Computed values

Cu diffusion along the coincidence interface of Ru(0001) with N-terminated TiN(111) (matched at 16:13 surface cells, rotated by 13.9°, TiN strained by 0.3% and 0.3%) was studied in r2SCAN (remark: this method missed its lab check; an idealized interface; not relaxed in its magnetic state), where its energy of the pair of substitutional Cu and a vacancy on Ru sites above the most stable state of Cu there equals 0.75 eV.